First-principles data

r²SCAN run on half-Heusler LiMgP finished: first-neighbor distance r(Li–P) = 2.59 angstrom, first-neighbor distance r(Mg–P) = 2.59 angstrom
r²SCAN run on LaCoGe3 in I4mm finished: unscreened plasma energy of the conduction electrons = 3.50 eV, minimum unscreened plasma energy over polarizations = 3.42 eV, energy of the lowest-lying plasmon = 15.71 eV, absorptance averaged over the solar spectrum in the opaque limit = 44 %, visible light transmission (VLT) through a 10 nm film = 18 %, bandwidth of hyperbolic dispersion = 0.00 eV
r²SCAN run on CuAgAl2 in Cmcm finished: optical reflectivity R at 450 nm = 76 %, optical reflectivity R at 550 nm = 74 %, optical reflectivity R at 633 nm = 72 %, optical reflectivity R at 650 nm = 71 %
r²SCAN run on InRh4S8 in F-43m finished: average atomic basin volume of indium from Bader analysis = 19.9 Å3, average atomic basin volume of rhodium from Bader analysis = 14.2 Å3, average atomic basin volume of sulfur from Bader analysis = 22.6 Å3